Measurements on BaO (Fm-3m) find a zone-centre LO phonon of 425 cm⁻¹ (cubic). r2SCAN0 gives rocksalt BaO a highest Γ phonon frequency (with NAC) of 422 cm⁻¹ and a zone-center LO phonon frequency of 422 cm⁻¹.